Simulation summary

r2SCAN gives the (0001) surface of ScAuSi [P-6m2] a surface formation energy of 1.40 J m⁻². r2SCAN gives the (111) L21 ScAu2In surface a surface formation energy of 1.07 J m⁻². r2SCAN+rVV10 gives the (011) orthorhombic yttrium osmium boride Y3Os8B6 surface [#69] a surface formation energy of 2.72 J m⁻². r2SCAN gives a (231)-oriented surface of tetragonal ScAu4 intermetallic [#87] a surface formation energy of 1.25 J m⁻². r2SCAN+rVV10 gives the (10-11) surface of Os2B3 [P63/mmc] a surface formation energy of 3.37 J m⁻². r2SCAN+rVV10 gives the (100) cubic titanium tin carbide Ti3SnC surface [#221] a surface formation energy of 1.82 J m⁻². r2SCAN predicts that a (110)-oriented surface of tetragonal YMg2Ga2 intermetallic [#123] has a surface formation energy of 1.04 J m⁻². r2SCAN+rVV10 predicts that the (211) tetragonal Mo2B surface has a surface formation energy of 3.43 J m⁻².